{"formula": "perovskite BaZrO3 with 1 La and 1 K for Ba per 8 formula units", "case": "most favorable arrangement found, cell and ions relaxed, space group P-4m2, referred to pseudo-cubic axes a ≤ b ≤ c", "xc": "PBEsol on r2SCAN+rVV10 geometries", "remark": "not checked against measurements", "mean O Born charge Z* parallel to a [e]": -2.91, "mean oxygen dynamical effective charge along the b axis [e]": -2.91, "average c-axis Born charge of oxygen [e]": -2.93}